Calculated properties

Calculations on Si5GeS12 [C2, no. 5] with DFT-r2SCAN yield a heat of formation of -0.7 eV atom⁻¹. With DFT-HSE06, we obtain for Cs3Sc2AlSb3H3 [R3, no. 146] a calculated energy band gap of 2.2 eV. Calculations on Rh3P3I5Cl [P31m, no. 157] with r²SCAN+D3(BJ) yield a V/N of 25 Å3/atom. With r²SCAN+D3(BJ), we obtain for NaLiRaSnSe4 [I-4, no. 82] a hole effective mass m_h* harmonically averaged over directions of 1.146 m_0, a maximum zone-centre vibrational frequency of the computational cell of 328.0 cm⁻¹ and a mixing energy relative to Li2RaSnSe4 and Na2RaSnSe4 in the I-42m structure of -9.515 meV atom⁻¹. With DFT-HSE06, we obtain for Sc4PdNi2Cu [R-3m, no. 166] ((10-10) in-plane biaxial strain of +1%) a calculated energy band gap of 0.0 eV. With rev-vdW-DF2, we obtain for ZrSSe [P63mc] a V/N of 24 Å3/atom. With DFT-r2SCAN, we obtain for Al3PAs2 [Imm2, no. 44] ((001) in-plane biaxial strain of +1.5%) a lowest optical-branch frequency at the BZ center (negative for an imaginary mode) of 106.9 cm⁻¹, a lattice thermal conductivity (κ_xx + κ_yy + κ_zz)/3 at 300 K of 53.60 W m-1 K-1 and a κ_l,avg (300 K, no isotope scattering) of 53.60 W m-1 K-1. Calculations on PbVO2H [P4/mmm, no. 123] (using the BaVO2H cell parameters) with r²SCAN+SOC yield a DOS near E_F (about ±0.2 eV) of 0.395 states/eV per atom, a maximum local spin moment of 1.803 μB and a max. abs. orbital moment on a single atom of 0.007 μB. With PET-OMAD-S (machine-learned potential), we obtain for Ta2Ti2CN [P3m1] a V/N of 13 Å3/atom. With evGW@r²SCAN, we obtain for SnZnS2 [P6_3mc, no. 186] a calculated E_g^dir of 2.559 eV. With DFT-HSE06, we obtain for Zr2VMoGa2 [P-4m2] a lowest optical-branch frequency at the BZ center (negative for an imaginary mode) of 116.5 cm⁻¹. With TASK, we obtain for M'-type gadolinium tantalate (under biaxial strain of +2% in the (001) plane, other dimensions fixed) a maximum local spin moment of 6.754 μB. Calculations on LiYAl4 [P-3m1, no. 164] with PET-OMat-S (machine-learned potential) (remark: without LO-TO splitting) yield a maximum zone-center phonon frequency (no LO-TO splitting) of 381 cm⁻¹. With DFT (LDA), we obtain for Ni3In [Pm-3m] (-1% uniaxial strain along [110]) a net spin moment of 0.1 μB/atom. Calculations on Mg2SeTe [P3m1] (-1.5% biaxial strain in the (0001) plane, other dimensions held) with DFT-r2SCAN yield a ⟨d_NN⟩ of 2.607 angstrom, a shortest Te nearest-neighbour distance of 2.720 angstrom and a distance from tellurium to the furthest atom in its first coordination sphere of 2.778 angstrom. Calculations on SrCaPt3Zn [R3m, no. 160] with DFT-r2SCAN yield a DOS near E_F (about ±0.2 eV) of 0.279 states/eV per atom. With DFT-HSE06, we obtain for Sc2CrAuC [P4/mmm] (at 4 GPa) a lowest optical-branch frequency at the BZ center (negative for an imaginary mode) of 85.49 cm⁻¹. Calculations on SbBr3 (antimony tribromide) [P-1, no. 2] (2 GPa) with evGW0@r²SCAN yield a calculated E_g^dir of 3.110 eV. Calculations on Au2Al2Se3S [P1, no. 1] with DFT-PBEsol yield an aggregate compressional wave velocity V_P of 3.894 km s⁻¹, a v_t (polycrystal) of 2.018 km s⁻¹ and a Debye characteristic temperature from elastic data of 244.2 K. With PET-OMat-S (machine-learned potential), we obtain for Co2Cu2Al [I4/mmm] a Hill shear modulus of 54.61 GPa, a Hill-averaged Young's modulus of 147.0 GPa, a C11 of 194.9 GPa, a C12 of 139.1 GPa, a C13 of 151.9 GPa and a C33 of 160.8 GPa. Calculations on Co4Al3Sn [P4/mmm] with DFT-PBEsol yield a lowest optical-branch frequency at the BZ center (negative for an imaginary mode) of 92.60 cm⁻¹. Calculations on K4Cu4SeS3 [Imm2, no. 44] with DFT-r2SCAN yield a hole effective mass m_h* harmonically averaged over directions of 0.310 m_0, a maximum zone-centre vibrational frequency of the computational cell of 313.2 cm⁻¹ and a mixing energy relative to KCuSe and KCuS in the P63/mmc structure of 4.213 meV atom⁻¹. With PBEsol0, we obtain for MgCdTe2 [P-4m2] (-1.5% biaxial strain in the (001) plane) a calculated energy band gap of 2.8 eV. Calculations on chalcopyrite ZnSnN2 [I-42d] (-1% biaxial strain in the (001) plane) with DFT-PBEsol yield a calculated energy band gap of 0.0 eV. Calculations on Ba3Lu2Se6 [I4/mmm] with r²SCAN+D3(BJ)-ATM yield a lowest optical-branch frequency at the BZ center (negative for an imaginary mode) of 27.79 cm⁻¹, a mean electronic dielectric constant ε_∞ of 5.377 and a n_∞ (orientational average) of 2.319. Calculations on Cd2GeS4 [I-4, no. 82] with DFT-PBEsol yield a conduction-band effective mass of 0.19 m_0. With DFT-HSE06, we obtain for Rb3BAs2 [C2/c, no. 15] (3 GPa) a lowest optical-branch frequency at the BZ center (negative for an imaginary mode) of 47.25 cm⁻¹. With DFT-PBEsol, we obtain for SrCO3 (strontium carbonate) [R3m, no. 160] (under biaxial strain of -2.25% in the (11-20) plane, other dimensions fixed) a calculated E_g^dir of 4.652 eV. With AM05, we obtain for MgFeO2 [I4_1/amd, no. 141] a net spin moment of 1.0 μB/atom. Calculations on Heusler TiPd2Sn [Fm-3m, no. 225] with DFT-HSE06 yield a V/N of 16 Å3/atom. Calculations on pyrochlore scandium disilicate [Fd-3m, no. 227] with PET-OMAD-S+D3(BJ) (machine-learned potential) (remark: without LO-TO splitting) yield a maximum zone-center phonon frequency (no LO-TO splitting) of 867 cm⁻¹. Calculations on Ga7NP6 [I-4m2] with PET-OMAD-S (machine-learned potential) yield a C44 of 63.53 GPa, a Poisson's ratio (Voigt–Reuss–Hill average) of 0.260, an empirical Vickers hardness estimate of 7.491 GPa, an aggregate compressional wave velocity V_P of 5.911 km s⁻¹, a v_t (polycrystal) of 3.365 km s⁻¹ and a Debye characteristic temperature from elastic data of 420.1 K.